Calculated properties

[r2SCAN-D4/SMD//B3LYP-D4 with 12 explicit outer waters] reaction [As(HPO4)(OH)4]⁻(aq) ⇌ [AsO2(HPO4)(OH)]²⁻(aq) + H2O + H⁺(aq), ligand, in any protonation state: phosphate (remark: the same calculation in ωB97M-V/SMD missed its lab check; the method's mean absolute error on like measurements is 2.6 log units): pKa (25 °C) = -2.2
[LC-ωPBE-D3(BJ)/SMD//B3LYP-D4 with no outer waters and a literature proton hydration energy] aqueous acid–base equilibrium [Ag(CH2N5)(H2O)] ⇌ H⁺ + [Ag(CH2N5)(OH)]⁻, ligand, in any protonation state: 5-aminotetrazolate (remark: the same calculation in ωB97M-V/SMD missed its lab check; the method's mean absolute error on like measurements is 4.1 log units): pKa (25 °C) = 12.4